DFT results

According to DFT-r2SCAN, MgSn3N4 (I4/mmm) has a density ρ of 7.099 g cm⁻³, an average nearest-neighbour interatomic distance of 2.321 angstrom, an a-axis lattice constant of 4.669 angstrom, a lattice parameter c of 9.368 angstrom and an average nearest-neighbor distance at the 6-coordinate Sn site of 2.342 angstrom.
At the DFT-PBEsol level, Pd5Mg (P-62m) shows a density ρ of 10.39 g cm⁻³, an average nearest-neighbour interatomic distance of 2.746 angstrom, an a-axis lattice constant of 4.776 angstrom, a lattice parameter c of 4.501 angstrom and an average nearest-neighbor distance at the 12-coordinate Mg site of 2.763 angstrom.
According to DFT-PBEsol, PtCo2Pd (P3m1) has a density ρ of 13.52 g cm⁻³, an average nearest-neighbour interatomic distance of 2.503 angstrom, an a-axis lattice constant of 2.650 angstrom, a lattice parameter c of 8.468 angstrom and an average nearest-neighbor distance at the 12-coordinate Pt site of 2.687 angstrom.
According to DFT-PBEsol, CsRbNa4As2 (Pmm2) has a density ρ of 2.955 g cm⁻³, an average nearest-neighbour interatomic distance of 3.179 angstrom, an a-axis lattice constant of 5.074 angstrom, a unit-cell edge length b of 6.872 angstrom, a lattice parameter c of 7.417 angstrom and an average nearest-neighbor distance at the 6-coordinate Na site of 3.027 angstrom.
According to DFT-r2SCAN, tetragonal AuMgBa6 (I4/mmm) has a density ρ of 4.309 g cm⁻³, an average nearest-neighbour interatomic distance of 3.743 angstrom, an a-axis lattice constant of 5.990 angstrom, a lattice parameter c of 22.45 angstrom and an average nearest-neighbor distance at the 8-coordinate Au site of 3.577 angstrom.
According to DFT-PBEsol, SrC2 (C2/m) has a density ρ of 3.289 g cm⁻³, an average nearest-neighbour interatomic distance of 1.752 angstrom, an a-axis lattice constant of 7.504 angstrom, a unit-cell edge length b of 4.047 angstrom, a lattice parameter c of 7.785 angstrom and a cell angle beta (conventional cell) of 107.5 degrees. In the lab, SrC2 (tetragonal, I4/mmm) shows a density of 3.2 g/cm³.
According to DFT-PBEsol, tetragonal Tl4Fe5Mn (P4/mmm) has a density ρ of 12.28 g cm⁻³, an average nearest-neighbour interatomic distance of 2.650 angstrom, an a-axis lattice constant of 3.113 angstrom, a lattice parameter c of 16.07 angstrom and an average nearest-neighbor distance at the 8-coordinate Tl site of 2.799 angstrom.
At the r2SCAN+D3(BJ) level, orthorhombic Pb2CdMgO4 (Pmm2) shows a density ρ of 7.374 g cm⁻³, an average nearest-neighbour interatomic distance of 2.120 angstrom, an a-axis lattice constant of 3.994 angstrom, a unit-cell edge length b of 8.320 angstrom, a lattice parameter c of 4.169 angstrom and an average nearest-neighbor distance at the 4-coordinate Pb site of 2.344 angstrom.
At the r2SCAN+rVV10 level, trigonal Al4CuCo3 (P3m1) shows a density ρ of 5.604 g cm⁻³, an average nearest-neighbour interatomic distance of 2.501 angstrom, an a-axis lattice constant of 2.678 angstrom, a lattice parameter c of 16.62 angstrom and an average Al-site bond length (first coordination sphere) of 2.624 angstrom.
According to DFT-r2SCAN, cubic Cu7ScO12 (Im-3) (-1.5% biaxial strain parallel to (110)) has a density ρ of 6.184 g cm⁻³, an average nearest-neighbour interatomic distance of 1.896 angstrom, a shortest O nearest-neighbour distance of 1.846 angstrom, a distance from oxygen to the furthest atom in its first coordination sphere of 1.942 angstrom and a perpendicular strain ε⊥ along the (110) normal of 1.541 %.
According to DFT-r2SCAN, cubic Ru3Cr (Pm-3m) (uniaxial strain ∥ [001]: +0.8%) has a density ρ of 11.21 g cm⁻³, an average nearest-neighbour interatomic distance of 2.641 angstrom, a shortest Ru nearest-neighbour distance of 2.641 angstrom, a distance from ruthenium to the furthest atom in its first coordination sphere of 2.655 angstrom and an average lateral strain of -0.271 %.
According to DFT-PBEsol, AuAlSTe (I212121) has a density ρ of 6.454 g cm⁻³, an average nearest-neighbour interatomic distance of 2.434 angstrom, an a-axis lattice constant of 5.854 angstrom, a unit-cell edge length b of 5.939 angstrom, a lattice parameter c of 11.36 angstrom and an average nearest-neighbor distance at the 4-coordinate Au site of 2.612 angstrom.
According to DFT-r2SCAN, monoclinic BiCuBaS3 (P21/m) has a density ρ of 5.533 g cm⁻³, an average nearest-neighbour interatomic distance of 2.647 angstrom, an a-axis lattice constant of 8.712 angstrom, a unit-cell edge length b of 4.056 angstrom, a lattice parameter c of 8.876 angstrom and a cell angle beta (conventional cell) of 104.4 degrees.
According to DFT-r2SCAN, triclinic Cu2CdGeSe4 (copper cadmium germanium selenide) (P1) has a density ρ of 5.627 g cm⁻³, an average nearest-neighbour interatomic distance of 2.431 angstrom, an a-axis lattice constant of 6.928 angstrom, a unit-cell edge length b of 6.945 angstrom and a lattice parameter c of 8.121 angstrom. Measurements on Cu2CdGeSe4 (stannite, I-42m) find a density of 5.707 g/cm³ (300 K, X-ray).
According to DFT-r2SCAN, tetragonal SnBe2GeSb4 (I-4) has a density ρ of 5.379 g cm⁻³, an average nearest-neighbour interatomic distance of 2.527 angstrom, an a-axis lattice constant of 5.982 angstrom, a lattice parameter c of 12.02 angstrom and an average nearest-neighbor distance at the 4-coordinate Sb site of 2.603 angstrom.
According to DFT-r2SCAN, GeSnSTe (I-4m2) has a density ρ of 5.591 g cm⁻³, an average nearest-neighbour interatomic distance of 2.809 angstrom, an a-axis lattice constant of 5.962 angstrom, a lattice parameter c of 11.73 angstrom and an average nearest-neighbor distance at the 6-coordinate Ge site of 2.969 angstrom.
At the DFT-PBEsol level, trigonal In3Cu4Ni (P3m1) shows a density ρ of 8.518 g cm⁻³, an average nearest-neighbour interatomic distance of 2.555 angstrom, an a-axis lattice constant of 2.976 angstrom and an average nearest-neighbor distance at the 6-coordinate Ni site of 2.422 angstrom.
At the DFT-PBEsol level, monoclinic HgAu4Hf (C2/m) shows a density ρ of 17.69 g cm⁻³, an average nearest-neighbour interatomic distance of 2.859 angstrom, an a-axis lattice constant of 9.238 angstrom, a unit-cell edge length b of 3.690 angstrom, a lattice parameter c of 6.821 angstrom and a cell angle beta (conventional cell) of 109.6 degrees.
At the DFT-r2SCAN level, hexagonal AlV2TiC2 (P63/mmc) shows a density ρ of 4.906 g cm⁻³, an average nearest-neighbour interatomic distance of 2.149 angstrom, an a-axis lattice constant of 2.948 angstrom, a lattice parameter c of 18.05 angstrom and an average nearest-neighbor distance at the 3-coordinate V site of 2.002 angstrom.
According to DFT-PBEsol, SmS2 (P21/c) has a density ρ of 5.861 g cm⁻³, an average nearest-neighbour interatomic distance of 2.559 angstrom, an a-axis lattice constant of 7.997 angstrom, a unit-cell edge length b of 3.923 angstrom, a lattice parameter c of 7.748 angstrom and a cell angle beta (conventional cell) of 90.16 degrees. When SmS2 (cubic) is measured, the density is 5.66 g/cm³.
At the DFT-r2SCAN level, orthorhombic AlZnCo2Rh2Ti2 (Imma) shows a density ρ of 8.205 g cm⁻³, an average nearest-neighbour interatomic distance of 2.536 angstrom, an a-axis lattice constant of 5.944 angstrom, a unit-cell edge length b of 11.77 angstrom and a lattice parameter c of 5.921 angstrom.
At the r2SCAN+rVV10 level, monoclinic Ge2SeTe (Cm) shows a density ρ of 5.602 g cm⁻³, an average nearest-neighbour interatomic distance of 2.597 angstrom, an a-axis lattice constant of 11.42 angstrom, a unit-cell edge length b of 3.997 angstrom, a lattice parameter c of 4.571 angstrom and a cell angle beta (conventional cell) of 91.85 degrees.
According to DFT-PBEsol, rhombohedral In4NiGdGe2 (R-3m) has a density ρ of 7.758 g cm⁻³, an average nearest-neighbour interatomic distance of 2.710 angstrom, an a-axis lattice constant of 4.343 angstrom, a lattice parameter c of 32.25 angstrom and an average In-site bond length (first coordination sphere) of 2.865 angstrom.
According to DFT-PBEsol, tetragonal Sn5AuMn4 (P4/mmm) has a density ρ of 9.473 g cm⁻³, an average nearest-neighbour interatomic distance of 2.810 angstrom, an a-axis lattice constant of 3.332 angstrom, a lattice parameter c of 15.95 angstrom and an average Mn-site bond length (first coordination sphere) of 2.974 angstrom.